Simulation summary

transition-state theory on ωB97M-V//r2SCAN+rVV10 gives the reaction [C8H17O3P]H* + HfCp(NMe2)3 → [C8H17O3P]Hf(C5H5)(NMe2)2* + HNMe2 (HfCp(NMe2)3 = (cyclopentadienyl)tris(dimethylamido)hafnium) at a full inhibitor layer of octylphosphonic acid (bound by OctPO3H2 + NH2* → PC8H18O3* + NH3; 4.3 per nm²) on amorphous Si3N4 with 4.3 NH2 and 4.3 NH per nm² (1.16 nm² cell, gas at 10 Pa) (remark: not checked against measurements; from a constrained structure, not a true saddle; its edge-sharing tetrahedra may be unusually reactive; one patch of a glass that a learned potential made; the final products' energy is unknown; the slab has a lower form; with estimated vibrations) a log₁₀ of the net reaction rate per surface site (s⁻¹) at 150 °C, side reactions ignored of -57.0, a log₁₀ of the net reaction rate per surface site (s⁻¹) at 250 °C, side reactions ignored of -47.0 and a log₁₀ of the net reaction rate per surface site (s⁻¹) at 350 °C, side reactions ignored of -40.1.
transition-state theory on r2SCAN+rVV10 predicts that the reaction Mo(C6H6)2 → Mo(C6H6)* + C6H6 on O-terminated TiN(111) with 1 ML O on the sites of the next N layer and H on 1/3 of the O atoms (cell footprint 0.93 nm², gas pressure set to 10 Pa) (remark: this method missed its lab check on sticking probabilities; a lower path may exist; a structure isn't fully relaxed) has a log₁₀ of the net reaction rate per surface site (s⁻¹) at 150 °C, side reactions ignored of -9.1, a log₁₀ of the net reaction rate per surface site (s⁻¹) at 250 °C, side reactions ignored of -7.2, a log₁₀ of the net reaction rate per surface site (s⁻¹) at 350 °C, side reactions ignored of -5.9 and a log₁₀ of the net reaction rate per surface site (s⁻¹) at 450 °C, side reactions ignored of -4.9.
transition-state theory on r2SCAN+rVV10 (no better than guessing on published processes) gives the initial uptake of Hf(NO3)4 with no inhibitor on bare cubic TaN(100), distorted versus amorphous SiO2 with 4.1 OH per nm² (P_prec = 10 Pa) (remark: this method missed its lab check on sticking probabilities; first steps on ideal surfaces, not a film's selectivity; one patch of a glass that a learned potential made; the limits are for a further step that takes 1 s or no time; the slab has a lower form; this approach missed its lab check on selectivity; uptake on TaN(100) may be too high) a lower bound on log₁₀(r_TaN(100)/r_SiO₂) at 150 °C of 0.0 and a log10(r_TaN(100)/r_SiO₂) upper bound (150 °C) of 1.8.
transition-state theory on r2SCAN+rVV10 gives the reaction C4H3S* + H2 → thiophene + H* at a full inhibitor layer of thiophene (bound by thiophene → C4H3S* + ½ H2; 4.7 per nm²) on bare (111) face of copper (cell footprint 1.48 nm², gas pressure set to 10 Pa) (remark: this method missed its lab check on layers' densities and losses; the loss may only thin the layer) a log₁₀ of the net reaction rate per surface site (s⁻¹) at 150 °C, side reactions ignored of -8.8, a log₁₀ of the net reaction rate per surface site (s⁻¹) at 250 °C, side reactions ignored of -6.6, a log₁₀ of the net reaction rate per surface site (s⁻¹) at 350 °C, side reactions ignored of -5.2 and a log₁₀ of the net reaction rate per surface site (s⁻¹) at 450 °C, side reactions ignored of -4.1.